Computed values

rhombohedral yttrium nickelate (YNiO3) (R-3c), keeping the LaNiO3 lattice by GGA-PBEsol => mean distance to the nearest neighbour 2.011 Å, mean distance from the Y site to its 9 nearest neighbours 2.548 Å
hexagonal AuC2SnTi4 (P-6m2) by MS-B86bl => theoretical band gap 0.00 eV
tetragonal BiFFr2H5Rb (I4mm) by PET-MAD-S 1.6 (machine-learned potential) => volume 24.2 Å³ per atom
tetragonal Ag5Au (P4/mmm) by PET-OMAD-S (machine-learned potential) => volume 16.6 Å³ per atom